Calculations on monoclinic Mg₃BiSb [P2₁/m, monoclinic] with HSE06 yield a magnetic moment of 0.00 μB per atom. With r2SCAN, we obtain for cubic La₃Cu₃Bi₄ [I4̄3d, cubic] a magnetic moment of 0.00 μB per atom.